Calculated properties

Within r2SCAN molecular dynamics, one impact of a neutral 15 eV He atom on clean W(100) (normal incidence, impact parameters 0.93 Å to top-layer W and 1.44 Å to W at depth 1.5 Å, slab at 0 K, depth measured from the topmost host atom, positive inward) (remark: one trajectory, not a mean) is found to have a kinetic energy of the slab (at 16.4 fs) of 0.36 eV, a kinetic energy of the slab (at 19.4 fs) of 0.41 eV, a kinetic energy of the slab (at 32.8 fs) of 0.94 eV, a kinetic energy of the slab (at 40.3 fs) of 1.23 eV, a kinetic energy of the slab (at 49.6 fs) of 1.42 eV and a kinetic energy of the slab (at 60.2 fs) of 1.03 eV. One impact of a neutral 14.3 eV Xe atom on clean Pt(111) (incident axis tilted 45° from the surface normal, two top-layer Pt atoms 1.37 and 0.74 Å off axis, slab T = 0 K, depth from the top host atom (+ below, − above)) was studied in r2SCAN molecular dynamics (remark: one trajectory, not a mean), where its kinetic energy of the slab (at 83.8 fs) equals 1.22 eV, its kinetic energy of the slab (at 91.5 fs) equals 2.89 eV, its kinetic energy of the slab (at 147.8 fs) equals 2.81 eV, its kinetic energy of the slab (at 202.4 fs) equals 2.29 eV, its kinetic energy of the slab (at 238.6 fs) equals 1.96 eV and its kinetic energy of the slab (at 293 fs) equals 2.22 eV. Within r2SCAN molecular dynamics, one impact of a neutral 35 eV Ar atom on Si(100)-(2×1), with one F on each dimer atom (incident along the normal, on a line that passes 1.31 Å from Si 2.5 Å below the top and 0.63 Å from Si 3.9 Å below the top, slab at 0 K, depths below the host's highest atom, negative above it) (remark: one trajectory, not a mean) is found to have a kinetic energy of the slab (at 570.8 fs) of 5.60 eV. Within r2SCAN molecular dynamics, one impact of a neutral 5 eV Ar atom on (0001)-oriented graphite (incident axis tilted 60° from the surface normal, two top-layer C atoms 1.74 and 1.03 Å off axis, slab T = 0 K, depth from the top host atom (+ below, − above)) (remark: the total energy wasn't well conserved; one trajectory, not a mean) is found to have a kinetic energy of the slab (at 1.3 fs) of 0.00 eV, a kinetic energy of the slab (at 15.6 fs) of 0.01 eV, a kinetic energy of the slab (at 28.6 fs) of 0.02 eV, a kinetic energy of the slab (at 41.6 fs) of 0.07 eV, a kinetic energy of the slab (at 57.2 fs) of 0.30 eV and a kinetic energy of the slab (at 72.8 fs) of 0.47 eV. One impact of a neutral 25 eV Ar atom on chlorinated monoclinic HfO2(-111), with 2.3 terminal Cl and 6.9 bridging Cl per nm² (perpendicular impact on a slab at 0 K, lateral offsets of 0.48 Å from Cl lying 1.1 Å above the uppermost host atom and 1.72 Å from Hf lying 0.6 Å below it, depth positive below that atom) was studied in r2SCAN molecular dynamics (remark: one trajectory, not a mean), where its kinetic energy of the slab (at 50 fs) equals 16.15 eV, its kinetic energy of the slab (at 92.8 fs) equals 8.21 eV, its kinetic energy of the slab (at 175.4 fs) equals 9.31 eV, its kinetic energy of the slab (at 250.4 fs) equals 8.69 eV, its kinetic energy of the slab (at 303.7 fs) equals 8.40 eV and its kinetic energy of the slab (at 348.7 fs) equals 8.74 eV.